PBEsol gives RbBiO2(001) in C2/c (5.0 Å thick film) a theoretical lowest direct bandgap of 2.294 eV. r²SCAN gives Si6C5Ge in Pmm2 (remark: doubtful: the k-mesh, or the interpolation on it, may be too coarse) a lattice parameter a of 3.102 Å. r2SCAN+D3(BJ)-ATM gives C in R-3 a theoretical electronic band gap of 3.61 eV. Experimentally, C (diamond, Fd-3m) has a band gap of 5.5 eV (300 K). rVV10 gives a neutral vacancy on the tellurium sublattice (site 1 of 2) in 3R-MoTe2 (supercell size: 36 atoms, chemical potential limit: Mo-rich) a defect formation energy of 2.21 eV. PBEsol gives ThSi2-type BaGe2(110) in I4_1/amd (8.4 Å thick film) a workfunction of 3.18 eV. rVV10 predicts that ordered GeS0.25Te0.25Se0.5 in Pm has a bulk modulus of 28 GPa. PBE predicts that Y3Ni2PdAl3 in P-6 has a ΔH_f of -0.71 eV/atom. SevenNet-l3i5 (machine-learned potential) gives a (100)-oriented surface of stishovite (SiO2) (14.8 Å thick film) a specific surface energy of 1.04 J m-2. In the lab, SiO2 (phase not stated) shows a mean surface energy of 0.2577 J/m² (powder, filler surface in air, sum of dispersion and polar components, gravimetric wetting measurement). PBEsol predicts that C substituting for N (site 3 of 3) in Al4N3P in P3m1 (8.33% C) has a DOS within ~0.4 eV of E_F of 0.051 states/eV per atom. PBE predicts that a neutral vacancy on the selenium sublattice in Cd3S2Se in P3m1 (calculated in a cell of 24 atoms) has a theoretical widest DOS gap near the Fermi level E_F of 1.141 eV and a theoretical energy of the lowest unoccupied state relative to the highest occupied state of 1.141 eV. HSE06@PBE gives a sheet of Mo2S3Se in C2/m (1 layer) (remark: doubtful) an electron affinity (EA) of 3.42 eV. PBEsol predicts that SnAl2(11-20) in P6_222 (11.2 Å thick film) has a mean distance to the closest neighbouring atom of 2.839 Å, a film thickness t from the outermost nuclear positions of 10.51 Å and a minimum interatomic distance of 2.770 Å.